Calculated properties

Q: What does LDA give for a lead dopant on a silicon site (site 5 of 5) in Sn3Si5C6Ge2 (space group P1) (site fraction 1/10) (remark: doubtful: the cells may differ in a second way, such as a distortion that only some of them made, so their differences needn't come from the stated change)?
A: The density of states within about 0.4 eV of the Fermi level is 0.114 states/eV per atom.

Q: What does r²SCAN give for Ba2Cu3BiO6 (space group P4/mmm)?
A: The volume is 15.1 Å³ per atom.

Task: estimate the LDA result for a (11-20) slab of Ba4CaTe5 (film thickness ~10 Å, {110}-oriented with respect to the parent cubic axes, Pb in place of the outermost Ba).
Answer: ionization potential 5.17 eV

Q: What does r²SCAN give for MgRuAs (space group P4/nmm)?
A: The lattice constant a is 4.148 Å and the lattice constant c is 5.924 Å.

Q: What does LDA give for a tin dopant on a gallium site in Mo2GaC MAX phase (site fraction 1/8)?
A: The density of states within about 0.4 eV of the Fermi level is 0.600 states/eV per atom.

Q: What does r²SCAN give for a germanium dopant on a manganese site (site 1 of 2) in Mn4CrSe8 (space group R-3m) (site fraction 1/8)?
A: The lattice constant a is 7.333 Å, the lattice constant c is 18.21 Å, the mean distance from the doped site to its 6 nearest neighbours is 2.674 Å and the change in volume per atom is 1.296 %.

Q: What does optB88-vdW give for an YScIrZn(110) slab (space group F-43m) (9.5 Å thin film)?
A: The density of states within about 0.2 eV of the Fermi level is 0.798 states/eV per atom.

Task: estimate the CHGNet 0.3.0 (machine-learned potential) result for the (001) surface of Rb2TcBr2I4 (space group C2/m) (6.3 Å film) (remark: doubtful: a label or description may not fit the structure that was computed).
Answer: surface energy 0.02 J/m²

Task: estimate the HSE06 result for a neutral rubidium-site vacancy (8-fold site) in Rb2As3 (space group Fmmm) (30-site supercell, μ_Rb at the Rb-rich limit) (remark: doubtful: it includes the strain energy of another functional's geometry).
Answer: formation energy 1.88 eV

Task: estimate the PBEsol result for a Nb2Mo(100) slab (space group I4/mmm) (8.0 Å thin film).
Answer: computed band gap 0.00 eV

Q: What does HSE06 give for a neutral copper-on-indium antisite defect in CuInSiSe4 (space group I-4) (periodic cell with 35 atoms)?
A: The computed widest gap near the Fermi level is 1.885 eV and the computed gap between filled and empty levels is 0.000 eV.

Task: estimate the r²SCAN result for Ta3Co6AsP5 (space group P31c) (far pair).
Answer: shortest distance between the two As atoms 6.872 Å

Q: What does HSE06 give for a bismuth dopant on a gallium site in chalcopyrite CuGaTe2 (space group I-42d) (site fraction 1/8)?
A: The computed widest gap near the Fermi level is 0.933 eV and the computed gap between filled and empty levels is 0.933 eV.
When undoped CuGaTe2 (chalcopyrite, I-42d) is measured, the band gap is 1.23 eV.

Task: estimate the PBEsol result for a PbFCl-type BaFI(100) slab (6.9 Å thin film).
Answer: ionization potential 4.82 eV

Task: estimate the HSE06 result for MgFeIr2 (space group Fm-3m).
Answer: density of states within about 0.4 eV of the Fermi level 0.331 states/eV per atom, spin polarisation near the Fermi level 6.04 % and largest spin moment on one atom 3.677 μB

Q: What does HSE06 give for Ir2PdSi2 (space group P4/mbm)?
A: The density of states within about 0.2 eV of the Fermi level is 0.252 states/eV per atom.

Task: estimate the rVV10 result for a sheet of Hf2SnSSe5 (space group Cm) (1 layer).
Answer: computed band gap 0.20 eV

Task: estimate the HSE06 result for Cd4Zn3SeTe6 (space group R3m).
Answer: computed widest gap near the Fermi level 1.388 eV and computed gap between filled and empty levels 1.388 eV

Task: estimate the PBEsol result for a neutral nickel-site vacancy in Ba2NiO4 (space group I4/mmm) (relative to the pure elements, supercell of 35 atoms).
Answer: formation energy 4.28 eV

Q: What does HSE06 give for Cd5Hg2S6Se (space group Imm2)?
A: The computed widest gap near the Fermi level is 1.183 eV and the computed gap between filled and empty levels is 1.183 eV.

Task: estimate the optB88-vdW result for Z phase (NbCrN).
Answer: density of states within about 0.2 eV of the Fermi level 0.390 states/eV per atom

Q: What does PBEsol give for Mg substituting for Ni (4-fold site) in CuNi5Te8 (space group I-4m2) (1 in 10)?
A: The density of states within about 0.4 eV of the Fermi level is 0.618 states/eV per atom.

Task: estimate the HSE06 result for the (11-20) surface of Pd2NiAu (space group R-3m) (8.3 Å film) (remark: doubtful: the cells may be in different spin or electronic states, so their differences needn't come from the stated change).
Answer: density of states within about 0.2 eV of the Fermi level 0.264 states/eV per atom, spin polarisation near the Fermi level -24.99 % and largest spin moment on one atom 1.450 μB

Q: What does r²SCAN give for Zr4MnRh3 (space group P4/mmm)?
A: The density of states within about 0.4 eV of the Fermi level is 0.692 states/eV per atom.